Calculated properties

HSE06 hybrid DFT gives a Si atom (bonded to 3 O at 1.64 to 1.65 Å and 1 Si at 2.62 Å; 1.3 Å from the defect's centre; 3.1 Å into the amorphous SiO2 from the interface) at an O vacancy (charge 0; 3.0 Å into the amorphous SiO2 from the interface) in a stack of SiO2/Si0.75Ge0.25(001) strained to Si (remark: one small model of the interface; the alloy is an ordered stand-in) an intrinsic-atomic-orbital (IAO) charge of Si (ground state) of 1.39 e.
HSE06 hybrid DFT gives a Si atom (bonded to 3 O at 1.61 to 1.65 Å and 1 Si at 2.53 Å; 1.4 Å from the defect's centre; 4.7 Å into the amorphous SiO2 from the interface at the Si face (0001) of 4H-SiC) at an O vacancy (charge 0; 5.4 Å into the amorphous SiO2 from the interface at the Si face (0001) of 4H-SiC) in a stack of nitrided SiO2 on the polar faces of 4H-SiC (remark: one small model of the interface) an intrinsic-atomic-orbital (IAO) charge of Si (ground state) of 1.38 e.
HSE06 hybrid DFT predicts that a Si atom (bonded to 3 Si at 2.37 to 2.38 Å; 0.0 Å from the defect's centre; 0.3 Å into the Si from the interface) at a Si dangling bond (backed by three Si, a centre of the Pb family) (charge -1; 0.3 Å into the Si from the interface) in a stack of SiO2 on (111)-oriented Si (remark: one small model of the interface) has an intrinsic-atomic-orbital (IAO) charge of Si (ground state) of -0.27 e.
HSE06 hybrid DFT gives a Si atom (bonded to 4 Si at 2.32 to 2.40 Å; 1.8 Å into the Si from the interface) in a stack of HfSiO4 on Si(001) (remark: one small model of the interface) an intrinsic-atomic-orbital (IAO) charge of Si (ground state) of -0.16 e.